Formula, Space group, expt., Method, Result
Zn2BeSeTe2, Imm2, -, r2SCAN meta-GGA, length of lattice vector a 4.092 Å; lattice constant b 12.36 Å; lattice parameter c 5.804 Å; theoretical density 5.361 g/cm3; average nearest-neighbor distance 2.420 Å; mean bond length at the Be site for 4-fold coordination 2.400 Å
Li3Tl, Fm-3m, a = 6.671 Å (Fe3Al type (D0_3)), r2SCAN meta-GGA, length of lattice vector a 6.641 Å; theoretical density 5.107 g/cm3; average nearest-neighbor distance 2.876 Å; smallest first-neighbour distance of thallium 2.876 Å; longest Tl–neighbour distance in the first coordination sphere 2.876 Å